Relaxed structures from a DFT study of the aqueous cleavage of the Si-N bond of Si(CH3)2(NH2)-NHSiH3 (a cluster model of SiCN) by F⁻ with NH4⁺; 3 further explicit waters, its parts already together

They can include metastable forms and fragments. Learned potentials proposed many of the starting structures.

The reactants' complex (2 C, 1 F, 22 H, 3 N, 3 O and 2 Si atoms, singlet), relaxed in B3LYP-D4 in a continuum of water:
33
pbc="F F F"
C -1.638 -1.902 -1.598
Si -0.279 -0.648 -1.813
C -0.022 -0.206 -3.606
N 1.145 -1.363 -1.077
N -0.614 0.822 -0.941
Si -1.109 2.35 -1.587
F 0.81 0.554 2.875
N 0.801 -1.85 1.714
O 1.811 1.605 0.631
O -1.638 0.628 1.912
O 1.44 0.944 5.383
H -1.828 -2.092 -0.529
H -2.575 -1.545 -2.055
H -1.37 -2.861 -2.072
H 0.224 -1.113 -4.182
H 0.807 0.509 -3.73
H -0.929 0.238 -4.052
H 1.389 -2.289 -1.435
H 1.991 -0.789 -1.107
H -0.982 0.671 0.011
H -1.3 3.29 -0.455
H -0.07 2.886 -2.5
H -2.383 2.296 -2.358
H -0.107 -2.295 1.881
H 1.541 -2.473 2.053
H 0.841 -0.929 2.227
H 0.925 -1.681 0.67
H 1.095 1.358 0.01
H 1.489 1.254 1.495
H -0.741 0.669 2.332
H -2.038 1.492 2.087
H 2.098 1.654 5.395
H 1.219 0.818 4.423

The products' complex (2 C, 1 F, 22 H, 3 N, 3 O and 2 Si atoms, singlet), relaxed in B3LYP-D4 in a continuum of water:
33
pbc="F F F"
C -1.775 -1.577 -1.199
Si -1.725 -0.054 -0.102
C -3.204 0.403 0.96
N -1.152 -1.361 1.482
N 0.679 2.638 -1.528
Si 1.645 1.83 -2.731
F -2.069 1.078 -1.367
N 2.142 -1.328 -0.178
O 1.012 0.965 2.668
O 2.618 -1.354 2.51
O -0.233 0.654 0.229
H -2.39 -2.373 -0.748
H -0.759 -1.986 -1.326
H -2.179 -1.357 -2.199
H -3.913 1.054 0.428
H -2.87 0.935 1.867
H -3.747 -0.496 1.295
H -0.293 -1.874 1.27
H -1.872 -2.059 1.683
H -0.226 2.993 -1.842
H 0.882 0.654 -3.213
H 2.899 1.393 -2.073
H 1.999 2.668 -3.909
H 2.887 -0.942 -0.763
H 1.35 -0.678 -0.226
H 1.845 -2.201 -0.619
H 0.046 1.383 -0.387
H 1.605 0.182 2.693
H -0.978 -0.853 2.353
H 2.515 -1.398 1.506
H 3.561 -1.197 2.664
H 1.147 3.376 -0.997
H 0.554 0.884 1.799

An intermediate (2 C, 1 F, 22 H, 3 N, 3 O and 2 Si atoms, singlet), relaxed in B3LYP-D4 in a continuum of water:
33
pbc="F F F"
C 1.474 -0.954 -0.071
Si 0.291 -0.243 1.199
C -0.045 -1.241 2.751
N -0.695 1.137 0.735
N -1.26 -1.47 0.173
Si -2.902 -1.654 0.804
F 1.448 0.829 1.95
N -1.449 -0.406 -2.571
O 2.838 1.886 -1.973
O 3.497 2.217 0.727
O 0.145 2.185 -1.694
H 2.503 -0.605 0.095
H 1.475 -2.056 -0.031
H 1.175 -0.664 -1.091
H 0.767 -1.114 3.483
H -0.98 -0.91 3.234
H -0.148 -2.316 2.534
H -0.575 1.95 1.34
H -1.69 1.007 0.57
H -1.3 -1.104 -0.811
H -3.412 -0.309 1.158
H -3.798 -2.254 -0.215
H -2.865 -2.521 2
H -0.986 0.507 -2.539
H -0.965 -0.961 -3.28
H -2.397 -0.249 -2.92
H -0.811 -2.388 0.101
H 2.984 0.96 -2.219
H 1.853 1.976 -1.898
H 3.306 2.097 -0.231
H 2.778 1.729 1.174
H -0.103 3.121 -1.679
H -0.151 1.818 -0.806

An intermediate (2 C, 1 F, 22 H, 3 N, 3 O and 2 Si atoms, singlet), relaxed in B3LYP-D4 in a continuum of water:
33
pbc="F F F"
C -0.351 -0.07 2.144
Si 1.066 -0.696 1.077
C 2.32 -1.869 1.843
N -0.13 -2.371 0.66
N 1.084 -0.409 -0.667
Si 2.178 0.69 -1.448
F 2.047 0.743 1.28
N -1.737 2.921 0.534
O -2.772 -1.419 -0.524
O -1.058 1.713 -3.827
O -1.446 0.864 -1.242
H -0.109 0.881 2.641
H -0.601 -0.81 2.923
H -1.26 0.082 1.54
H 2.75 -2.525 1.068
H 1.848 -2.522 2.595
H 3.149 -1.332 2.328
H 0.334 -3.052 0.052
H -1.026 -2.123 0.213
H -0.571 0.474 -1.005
H 1.842 2.11 -1.182
H 3.612 0.481 -1.117
H 2.026 0.463 -2.912
H -0.841 3.087 0.999
H -3.09 -1.841 -1.336
H -2.031 3.815 0.133
H 0.787 -1.177 -1.269
H -2.373 -0.563 -0.821
H -0.362 -2.87 1.523
H -2.409 2.695 1.272
H -0.113 1.577 -3.989
H -1.193 1.419 -2.891
H -1.571 1.631 -0.597

An intermediate (2 C, 1 F, 22 H, 3 N, 3 O and 2 Si atoms, singlet), relaxed in B3LYP-D4 in a continuum of water:
33
pbc="F F F"
C 1.214 -1.184 0.118
Si -0.231 -0.397 1.048
C -0.772 -1.234 2.652
N -0.783 1.228 0.613
N -1.556 -1.192 -0.061
Si -3.266 -1.02 0.083
F 1.097 0.58 2.063
N -0.709 -0.374 -2.621
O 0.382 2.066 -1.782
O 3.173 1.852 1.195
O 3.154 1.83 -1.519
H 2.039 -1.438 0.801
H 0.925 -2.096 -0.428
H 1.614 -0.469 -0.621
H -1.725 -0.799 3
H -0.962 -2.307 2.476
H -0.04 -1.139 3.467
H -0.561 1.961 1.283
H -1.75 1.337 0.31
H -1.086 -0.713 -1.671
H -3.636 0.411 -0.085
H -3.959 -1.8 -0.98
H -3.85 -1.461 1.384
H -1.475 -0.279 -3.295
H -0.247 0.555 -2.467
H -0.026 -1.046 -2.985
H -1.322 -2.183 -0.174
H 0.03 1.811 -0.879
H 1.361 1.987 -1.71
H 2.383 1.342 1.528
H 3.943 1.429 1.603
H 3.216 1.795 -0.529
H 3.427 0.948 -1.816
